Compound & Space group & System & Method & Remark & Result \\
\hline
(Zn, Zr) co-doped layered hexagonal AlN with 16.7% Zn and 16.7% Zr on the cation sites, layers held flat & - & relaxed lattice parameters and positions (zero stress), one Al₃₂Zn₈Zr₈N₄₈ SQS, no configurational averaging & r²SCAN+rVV10 & - & average effective coordination number of N 4.3; average bond length lav of N 1.992 Å \\
tetragonal P42/nmc Hf₀.₅Zr₀.₅O₂ with Sr substituting 6.25% of the cation sites and charge-compensating vacancies on 3.12% of the O sites & - & relaxed lattice parameters and positions (zero stress), one Hf₁₅Zr₁₅Sr₂O₆₂ SQS, no configurational averaging & r²SCAN+rVV10 & this method missed its lab check; the tetragonal cell is distorted, and is tetragonal only on average & tr(ε^S)/3 (static, relative) 32.2; lowest principal low-frequency permittivity at constant strain, electronic plus ionic 27.3; intermediate principal component of the static permittivity tensor (clamped) 31.8; ε_max^S (static, largest principal value) 37.6 \\
AlSb & - & - & DFT (PBEsol) & - & separation between the antimony atom and each of its 4 nearest aluminum atoms 2.67 Å; force constant k of the Sb–Al stretch (4 nearest Al atoms) 5.0 eV/Å² \\
silicon (100) surface, 2×1 dimer reconstruction, with one chlorine atom on each dimer atom & - & reaction Cl* + BuSH → SBu* + HCl (BuSH = butanethiol), 10 Pa gas pressure, 1.18 nm² cell & transition-state theory on r²SCAN+rVV10 & this method missed its lab check on sticking probabilities; the saddle covers only part of the step & activation energy for reaction out of the adsorbed state from the Arrhenius equation at 250 °C 0.74 eV; log10(A / s⁻¹) for the reaction from the adsorbed state at 250 °C 10.8; decadic logarithm of the rate coefficient in s⁻¹ for reaction out of the adsorbed state at 250 °C 3.7; log10 of the back-reaction rate constant in s⁻¹ at 250 °C 9.3; log10 of the reaction probability per impingement at T = 250 °C -10.3 \\
D022 NbAl3 & I4/mmm & - & RPBE//rev-vdW-DF2 & - & formation energy from the elements -0.4 eV per atom \\
gas-phase reaction Si(NCO)4 + NH3 → Si(NCO)3(NH2) + HNCO & - & - & CCSD(T)//PBE0-D3(BJ) & not checked against measurements & enthalpy of reaction at 298 K 24.1 kJ mol⁻¹ \\
reaction Ru(CH2CHCHCH2)(PhEt)(g) + 11/2 O2(g) → Ru(s) + PhEt(g) + 4 CO2(g) + 3 H2O(g) & - & PhEt: ethylbenzene & ωB97M(2) with measured sublimation enthalpies & the same calculation in ωB97M-V missed its lab check & ΔH(298 K) of reaction -24.77 eV \\
aqueous reaction of the OH⁻ ion with BF₂-OSi(OH)₃ (a model cluster for borosilicate glass) that breaks the B–O bond & - & extra explicit waters: 3, etchant: 1 M, mechanism: associative & ωB97M-V/SMD//B3LYP-D4 & this method missed its lab check; no saddle was found, so a constrained structure stands in for it & Gibbs activation energy ΔG‡ of TS1 measured from the separate reactants (2 H transfers with formation of the B-O bond, 25 °C) -22.1 kJ mol⁻¹; ΔG‡(TS2) with respect to the separated reactants for B–O bond scission at 25 °C -19.3 kJ mol⁻¹ \\
bare C54 TiSi₂(001) surface & - & reaction Ru(EtCp)(NC4H4) → Ru(EtCp)* + NC4H4* (Ru(EtCp)(NC4H4) = (ethylcyclopentadienyl)(pyrrolyl)ruthenium), slab cell with a surface area of 1.57 nm² & optB88-vdW//r²SCAN+rVV10 & r2SCAN+rVV10 missed its lab check on barriers; a higher saddle may lie on the way; the slab has a lower form & apparent activation energy relative to the separated reactants -3.85 eV \\
Zn_Ge in a puckered GeSe single layer without substrate & - & - & hybrid DFT (HSE06) & a lower bound, as the guest's own compounds aren't counted; not checked against measurements & E_f(q = 0), Ge-rich, μ_Zn = μ(hcp Zn) -0.75 eV; E_f(q = 0), Se-rich, μ_Zn = μ(hcp Zn) -1.11 eV \\
gas-phase reaction W(CO)5 → W(CO)4 + CO & - & - & a collision-limit estimate on ωB97M(2)//PBE0-D3(BJ) & not checked against measurements & log10 of the upper limit to the high-pressure-limit rate constant (s⁻¹) at 200 °C -2.4; log10 of the upper limit to the high-pressure-limit rate constant (s⁻¹) at 300 °C 1.2; log10 of the upper limit to the high-pressure-limit rate constant (s⁻¹) at 400 °C 3.7 \\
unsupported 6-cation-layer ZrO₂ (001) slab cleaved from the monoclinic P21/c phase & - & p(2×1) cell, clean slab & r²SCAN+rVV10 & not checked against measurements & surface energy γ (mean of both faces) 1.8 J/m²; ΔE_tot w.r.t. the bulk P21/c phase 505.1 meV per cation; magnitude of the vacuum-level step across the film 0.00 eV \\
single Re atom on freestanding monolayer 1H-MoS₂ with one Mo and its six coordinating S atoms removed & - & - & RPBE on r²SCAN+rVV10 geometries & the same calculation in r2SCAN+rVV10 missed its lab check; includes a lasting relaxation of the sheet; the empty opening is metastable & energy at the through-sheet saddle point with respect to an adatom on the defect-free sheet -5.93 eV \\
CH₃CCHC(CH₂)O(a) → CH₃CCHC(CH)O(a) + H(a) on the Mo(321) facet & - & - & optB88-vdW//rev-vdW-DF2 & the same calculation in rev-vdW-DF2 missed its lab check & activation energy (Ea) relative to the adsorbed reactant state 0.88 eV \\
adsorbed Rh(C₂H₄)(PF₃)₂ on Rh(111) & - & - & rev-vdW-DF2 & this method missed its lab check & formation energy E_f with respect to solid rhodium and gaseous CH₄, HF, PH₃ and H₂ -3.64 eV \\
gas-phase dissociation AlEt2Cl → AlEtCl + C2H5 & - & - & ωB97M-V//ωB97X-D3(BJ) & not checked against measurements & energy required to break the bond at T = 0 K 3.34 eV \\
amorphous phase of In-Ga-Zn-O with 3:2:1 cation stoichiometry & - & O atom (bonded to 1 In, 1 Ga and 1 Zn at 1.85 to 2.09 Å), quenched structure 2, no defects & LAK on r²SCAN geometries & such values missed their lab check; a learned potential made the glass & electric quadrupole coupling constant C_Q of the O-17 nucleus 5.20 MHz \\
the gas-phase dissociative ionization e⁻ + SiF3(OMe) → SiF2(OMe) + F⁺ + 2 e⁻ & - & - & r²SCAN-D4//ωB97X-D3(BJ) & not checked against measurements & thermodynamic threshold (T = 0 K) 24.38 eV \\
F-doped amorphous In-Ga-O (one F_O, In:Ga = 1:2) & - & site: O, original coordination: 4 Ga (1.88, 1.94, 2.03, 2.07 Å) & hybrid DFT (HSE06) & a learned potential made the glass; not checked against measurements; one site in one model & energy of the oxygen vacancy filling reaction with half a molecule of F₂ (defect charge 0 unfilled and +1 filled, Fermi level at the conduction band minimum, negative if favoured) -3.98 eV; energy of the oxygen vacancy filling reaction with half a molecule of F₂ (defect charge +2 unfilled and +1 filled, Fermi level at the conduction band minimum, negative if favoured) -4.28 eV \\
H_i near the SiO₂/4H-SiC interface on the polar c-plane faces & - & 1.5 Å into the amorphous SiO2 from interface 2, the C face, (000-1), of 4H-SiC against SiO2, bonded to 2 O at charge +1, bonded to 1 O at charge -1, Fermi level at the VBM of 4H-SiC, against H2 molecules & hybrid DFT (HSE06) & one site in one model; the H stays a proton, with its electrons on the stack's own atoms; not checked against measurements & E_form(q = 0) 1.14 eV \\
Si₂N₂O in non-crystalline form & - & one Kr atom, within a ring of 6 Si, 3 N and 3 O at a single cell's bottleneck, centred 1.46 Å from the nearest atom of the undeformed glass, tightest contact 2.24 Å between Kr and Si & r²SCAN+rVV10 & a learned potential made the glass; bonds of the glass change & length of the activated jump 4.2 Å; maximum net displacement of a glass atom in the jump over the barrier 1.7 Å; hopping barrier for that one jump from its shallower minimum, using coarser settings 1.80 eV; activation energy for that single hop out of the deeper well (coarser computational settings) 3.21 eV \\
bare W(110) slab & - & reaction C4H9* + H2O → C4H10 + OH* at a full inhibitor layer of butanethiol (bound by BuSH → C4H9* + S* + ½ H2; 2.7 per nm²), 10 Pa gas pressure, 1.48 nm² cell & transition-state theory on r²SCAN+rVV10 & this method missed its lab check on layers' densities and losses; includes a rearrangement of the surface; the loss may only thin the layer & log10 of the net turnover frequency in s⁻¹ at 150 °C, neglecting competing reactions -4.2; log10 of the net turnover frequency in s⁻¹ at 250 °C, neglecting competing reactions -3.1; log10 of the net turnover frequency in s⁻¹ at 350 °C, neglecting competing reactions -2.4; log10 of the net turnover frequency in s⁻¹ at 450 °C, neglecting competing reactions -1.8 \\
gas-phase reaction Rh(acac)(chd) → Rh(acac) + chd & - & acac: acetylacetonato, chd: 1,3-cyclohexadiene & a collision-limit estimate on PBE0-D3(BJ) & not checked against measurements; a ground state's spin is unsure & log10 of the upper limit to the high-pressure-limit rate constant (s⁻¹) at 200 °C -14.0; log10 of the upper limit to the high-pressure-limit rate constant (s⁻¹) at 300 °C -8.0; log10 of the upper limit to the high-pressure-limit rate constant (s⁻¹) at 400 °C -3.8 \\
InP & - & substitutional Sb impurity at the In site (Sb_In), 1 × 10²⁰ cm⁻³ defects in the +1 charge state, 1 unpaired electron each, excluding scattering by free carriers & r²SCAN + T-matrix and Boltzmann transport & this method missed its lab check on dopants that give free carriers; the defect's scattering is probably a little low; leaves out scattering by the defect's spin or reorientation & lattice thermal conductivity at 300 K with defect scattering from force-constant changes only 20.5 W/(m·K) \\